Computed values

According to PET-MAD-S 1.6 (machine-learned potential), ZrIrPb (P-62m) has an isotropic shear modulus μ (Hill approximation) of 25.00 GPa, a Hill Young's modulus EH of 71.02 GPa, a C11 of 183.8 GPa, a C12 of 171.1 GPa, a C13 of 119.2 GPa and a C33 of 171.4 GPa.